{"formula": "LuPd5P", "sg": "P4/mmm", "xc": "r2SCAN", "calculated band gap [eV]": 0.00}
{"formula": "Sc3Zr3MnSb2", "sg": "P-62m", "xc": "r2SCAN", "calculated band gap [eV]": 0.00}
{"formula": "C26H24N2O10S2Zn", "sg": "P-1", "xc": "HSE06", "calculated band gap [eV]": 3.56}
{"formula": "La2PaPuN6", "sg": "P21/c", "xc": "HSE06", "calculated band gap [eV]": 1.89}